First-principles data

Within revTPSS, HgCd₂STe₂ (Imm2, no. 44) (remark: doubtful: it includes the strain energy of another functional's geometry) is found to have a formation energy from the elements of -0.28 eV atom⁻¹.
Within vdW-DF3-opt2, ReNb₃S₈ (R3m, no. 160) (remark: doubtful: the gap is so narrow that the bands may be inverted) is found to have a harmonic mean of the directional hole effective masses of 0.123 m_0.